Calculated properties

Al₄PAsSb₂ in Amm2, no. 38 was studied in GGA-PBEsol, where its theoretical band gap equals 0.58 eV.
CsGeH₃ in R3m, no. 160 was studied in HSE, where its theoretical band gap equals 2.74 eV.
TiSeTe in P6₃mc, no. 186 was studied in DFT-LDA, where its theoretical band gap equals 0.00 eV.
Within HSE, PtZnAg2 in P4mm (on the lattice of PtAuAg2) is found to have a theoretical band gap of 0.00 eV.
Z-phase TaCrN ((100) plane strained biaxially by +1%, remaining dimensions unchanged) was studied in HISS, where its theoretical band gap equals 0.00 eV.
Within DD-PBE0, Ti2N2O in Cmc21 is found to have a theoretical band gap of 3.44 eV.
BiInSb₂Te₆ in Cm, no. 8 was studied in DFT-LDA, where its theoretical band gap equals 0.00 eV.
HfTaNb in P3m1, no. 156 was studied in HSE, where its theoretical band gap equals 0.00 eV.
Within r²SCAN, Al₆N₅P in P31m, no. 157 (under biaxial strain of +1.2% in the (0001) plane) is found to have a theoretical band gap of 3.74 eV.
Within HSE03+SOC, InGa2BP4 in R3m is found to have a theoretical band gap of 0.65 eV.
Within HSE, BaCdBiBr in R3̄m, no. 166 is found to have a theoretical band gap of 0.20 eV.
Within HSE, PbTiO3 in Imma is found to have a theoretical band gap of 2.70 eV.
TlCdRhF₆ in P312, no. 149 was studied in SCAN, where its theoretical band gap equals 2.56 eV.
Within rVV10, HfPbS₃Te in P3m1, no. 156 (in the unit cell of HfSnS₃Te) is found to have a theoretical band gap of 0.00 eV.
Within DD-RSH-CAM, barium platinate (BaPtO₃) in Cmcm, no. 63 is found to have a theoretical band gap of 3.10 eV.
ZrZnIn₂ in P4/mmm, no. 123 was studied in HSE, where its theoretical band gap equals 0.00 eV.